Calculated properties

Within GW (G0W0@PBE), AlBN2 (space group Pm) (shear strain of +1.8% between the [010] and [100] directions) is found to have a calculated smallest direct gap of 4.572 eV.

Within GW (G0W0@LDA), wurtzite MgTe is found to have a calculated smallest direct gap of 3.584 eV. Measurements on it find a band gap of 3.49 eV (β, wurtzite, direct).

PbHgO2 (space group R-3m) (on the lattice of BaHgO2) was studied in r²SCAN, where its calculated smallest direct gap equals 2.318 eV.

KSnP (space group P63mc) was studied in HSE06@PBE, where its calculated smallest direct gap equals 1.578 eV.

indium aluminum nitride (In2AlN3) (space group P-3m1) was studied in mBJ, where its calculated smallest direct gap equals 2.194 eV.

ordered Ge0.25Si0.75 (space group P3m1) was studied in GFN1-xTB (tight binding), where its calculated smallest direct gap equals 0.730 eV.

antifluorite Na2S (space group Fm-3m) (-3% biaxial strain in the (110) plane) was studied in GGA-PBEsol, where its calculated smallest direct gap equals 2.489 eV.

rock salt RbF (space group Fm-3m) (external pressure of 3 GPa) was studied in GW (G0W0@PBE), where its calculated smallest direct gap equals 9.534 eV. Experimentally, RbF (NaCl structure, Fm-3m) at ambient pressure has a band gap of 10.3 eV.